Computed values

1. Zn₅Te₄S [Imm2]: r²SCAN + spin-orbit coupling a-axis electrical conductivity per relaxation time σ/τ of the undoped material at 900 K 0.0011 ×10¹⁸ per Ω m s, intrinsic σ/τ along b at 900 K 0.00052 ×10¹⁸ per Ω m s, σ_c/τ (undoped, 900 K) 0.00073 ×10¹⁸ per Ω m s
2. NaGaTe2 [I4/mcm]: r²SCAN+rVV10 and r²SCAN frequency ω of the strongest infrared-active mode 182 cm⁻¹, intensity of the strongest IR band 300 km/mol, sum of infrared (IR) band intensities 814 km/mol, maximum polar LO phonon wavenumber 218 cm⁻¹